Computed values

Formula; Symmetry; System; Method; Result
Zn3Be2MgTe6; P3m1, #156; -; HSE06 hybrid DFT; "calculated lowest direct bandgap 2.595 eV; harmonic mean of the directional hole effective masses 0.353 mₑ"
Hg3Ir2Sc3; P-62m, #189; -; HSE06 hybrid DFT; average volume per atom 19 Å^3/atom
Sn3Te4; R-3m, #166; (0001) plane strained biaxially by +1.5%, remaining dimensions unchanged; DFT-LDA; calculated electronic band gap 0.0 eV
MnPtZn2; I4/mmm; at 3 GPa; OFR2; calculated electronic band gap 0.0 eV
V4TiC5; R-3m; -1% biaxial strain in the (0001) plane; r2SCAN meta-GGA; "average DOS within approximately ±0.2 eV of the Fermi level 0.404 states/eV per atom; energy relative to the unstrained structure 3.842 meV atom⁻¹; mean in-plane stress σ_∥ (positive = tensile) -6.901 GPa"
InCuCo; I4mm, #107; -; WC; formation energy per atom 0.2 eV per atom
SnBa4F10; I4/m, #87; -; GGA-PBEsol; electron effective mass 1.19 mₑ
PtSeTe; P3m1, #156; -; MN15-L; average DOS within approximately ±0.2 eV of the Fermi level 0.441 states/eV per atom